DFT results

According to r2SCAN, monoclinic AlMoO₄ (C2/m) (temperature: 300) has a lattice thermal conductivity along the most conductive direction at room temperature (BTE, r2SCAN) of 36.08 W/(m·K), an average LTC at room temperature excluding isotope scattering, from r2SCAN Boltzmann transport calculations of 27.56 W/(m·K), a Γ_4ph/Γ_total of heat-carrying phonons at room temperature (r2SCAN, BTE) of 2.9 %, a κ-weighted median phonon MFP (r2SCAN, BTE, 300 K) of 41.2 nm, a κph,a (300 K, r2SCAN BTE) of 21.39 W/(m·K) and a b-axis κl at room temperature obtained by solving the BTE with the r²SCAN functional of 36.08 W/(m·K).

At the optB86b-vdW level, orthorhombic TaRuSi (Pnma) shows a net spin moment of 0.00 Bohr magnetons per atom.

According to HSEsol, monoclinic ordered Cd₀.₅Zn₀.₅P₂ (Pc) has a computed minimum vertical gap between the valence and conduction bands of 2.41 eV, a computed energy gap including spin-orbit interaction of 2.07 eV, a ρ of 3.97 g/cm3 and a formation energy with respect to competing phases of 15 meV per atom.

According to r2SCANh, monoclinic La₂Bi₄O₉ (C2) has a total (electronic + ionic) dielectric constant of 37.0.

According to r2SCAN+rVV10, tetragonal BaGa₂Te₄ (P4/nbm) (temperature: 300) has a lattice thermal conductivity along the most conductive direction at room temperature (BTE, r2SCAN) of 2.83 W/(m·K), an average LTC at room temperature excluding isotope scattering, from r2SCAN Boltzmann transport calculations of 1.94 W/(m·K), a Γ_4ph/Γ_total of heat-carrying phonons at room temperature (r2SCAN, BTE) of 7.7 %, a κ-weighted median phonon MFP (r2SCAN, BTE, 300 K) of 37.8 nm, a κph,a (300 K, r2SCAN BTE) of 1.46 W/(m·K) and a b-axis κl at room temperature obtained by solving the BTE with the r²SCAN functional of 1.46 W/(m·K).

At the HSE06 level, Y3O4Br (Cmcm) shows a computed minimum vertical gap between the valence and conduction bands of 5.44 eV.

According to HSE06 with spin-orbit coupling where it matters, trigonal HfSeS (P3m1) has an average electron effective mass of 0.59 m_0.

According to r2SCAN+rVV10, an orthorhombic Ga₅AsN₆(010) slab (Cmc2₁) has a surface energy σ of 0.19 J/m^2.

According to Ziman's formula (on r2SCAN's electron-phonon coupling, with PBEsol's spin-orbit correction), CsIr2As2 (I4/mmm) (spin-orbit: if heavy) has a d ln ρe-ph/dT at room temperature (r2SCAN, SOC-corrected where applicable) of 0.355 % per K.

At the rev-vdW-DF2 level, tetragonal Ba₂Zn (I4/mmm) shows a net spin moment of 0.00 Bohr magnetons per atom.

At the r2SCAN, with independent particles level, Sr2NiZn2As3 (P63/mmc) shows a film k at 365 nm of 1.60 and a refractive index n of the film at 365 nm of 3.24.

According to r2SCAN+U, the (100) surface of monoclinic bismuth ferrite (BiFeO₃) (Cc) has a surface energy σ of 0.72 J/m^2.

At the PBEsol level, tetragonal tricopper silicide (Cu₃Si) (I4/mmm) shows a G of 65 GPa and an E of 173 GPa.

According to r2SCAN, orthorhombic lead metaniobate (PbNb₂O₆) (Pbcn) has a ρ of 6.58 g/cm3, a formation energy with respect to competing phases of 72 meV per atom and a cohesive energy of 6.17 eV per atom. Experiment gives PbNb2O6 (phase not stated) a density of 6.6 g/cm³ (298 K).

According to HSEsol, wurtz-stannite Ag₂CdGeS₄ has a computed minimum vertical gap between the valence and conduction bands of 1.71 eV, a ρ of 4.92 g/cm3 and a formation energy with respect to competing phases of -12 meV per atom. In the lab, it shows a density of 4.8334 g/cm³ (orthorhombic, Pmn2_1, X-ray density). In the lab, Ag2CdGeS4 (orthorhombic, Pna2_1, Pna21) shows a band gap of 2.32 eV.

At the r2SCAN level, Li3Au2Sn2 (P-4m2) shows a formation energy from the elements of -0.50 eV per atom.

According to r2SCANh, InPaO3 (R3m) (no spin) has a computed E_gap of 2.73 eV.

According to r2SCAN, cubic Au₄Ga₃ (I4̄3d) has a ρ of 13.27 g/cm3, a formation energy with respect to competing phases of 98 meV per atom, a cohesive energy of 3.27 eV per atom and a total density of states (TDOS) at EF of 0.37 per eV per atom.

According to r2SCAN+rVV10, monoclinic Cs₂Te₂S (Cc) (spin-unpolarized) has a ρ of 4.56 g/cm3 and a cohesive energy of 2.89 eV per atom.

According to BSE on r2SCAN, triclinic BiNOF₆ (P1̄) has a linear dichroism in O K-edge XAS of 15.21 Mb and a Bethe-Salpeter exciton binding energy Eb of the first O 1s absorption peak of 7.0 eV.

According to r2SCAN's bands fitted to HSE06's (with spin-orbit coupling), SnS (P213) (temperature: 300, bands: hse06, carriers: holes, doping: 19) has a band gap used in the calculation (HSE06 with spin-orbit coupling) of 2.07 eV.

At the DD-RSH-CAM with spin-orbit coupling level, cubic MgBe₃Se₄ (P4̄3m) shows a computed difference between the lowest direct and fundamental band gaps (E_dir − Eg) in DD-RSH-CAM of 0.00 eV.

According to Boltzmann equation in r2SCAN+U, FeAsO4 (Cmmm) (temperature: 300) (remark: without scattering by spins) has a r2SCAN+U direction-averaged lattice thermal conductivity κL at room temperature of 24.8 W/(m·K), a smallest principal value of the lattice thermal conductivity tensor at room temperature from the Boltzmann transport equation with r²SCAN+U of 13.32 W/(m·K) and a lattice thermal conductivity anisotropy κ_max/κ_min at room temperature (r2SCAN+U, BTE) of 2.45.

At the r2SCAN+rVV10 level, rhombohedral ordered Mg₀.₆₂₅Zn₀.₃₇₅Se₂ (R3̄) shows a G of 35 GPa and an E of 87 GPa.

According to r2SCAN, NiPtS2 (Pmna) has a volume per atom of 17.2 Å³/atom.

According to strained cells' stresses (r2SCAN+rVV10), cubic Au₃Sn₅P₆ (I4̄3m) (temperature: 600, bands: hse06, carriers: holes, doping: 19) has a longitudinal elastic constant cl (input to AMSET) of 114 GPa.

At the Boltzmann equation in PET-MAD, on a structure that the potential relaxed and DFT didn't level, Cu3VO4 (C2/c) (temperature: 300) shows a mean relative phonon linewidth at room temperature (BTE, machine-learning potential) of 10.25 %.

At the r2SCAN level, SrMg2Pd2 (I4/mmm) shows a net spin moment of 0.00 Bohr magnetons per atom.

According to r2SCAN, rhombohedral Pb₃Sb₄O₉ (R3) has a net spin moment of 0.00 Bohr magnetons per atom.

At the r2SCAN level, an orthorhombic TlAgS(102) slab (Pbca) shows a surface energy σ of 0.24 J/m^2.

At the PBEsol level, tetragonal Nb₄VO₅ (P4/mmm) shows a formation energy from the elements of -2.09 eV per atom.

At the r2SCAN level, tetragonal sodium disilicate (Na₂Si₂O₅) (I4₁) shows a bulk modulus of 47 GPa.